{"formula": "Hf6Si2P", "sg": "P31m", "case": "neutral Si-on-P antisite, 54-atom cell", "xc": "HSE06", "density of states within about 0.4 eV of the Fermi level [states/eV per atom]": 0.245}